Computed values

Compound  Symmetry  Theory  Result
monoclinic As₂Se₂S  Cm  vdW-DF-cx  volume 23 Å³ per atom
orthorhombic NbSr₂N₃  Cmc2₁  DFT (r2SCAN)  volume 19 Å³ per atom
tetragonal Cu₂LaSrO₄  I4̄2m  DFT (PBE)  volume 14 Å³ per atom
Na2Mn2Si2O7  C2  DFT (PBEsol)  net magnetic moment 0.0 μB per atom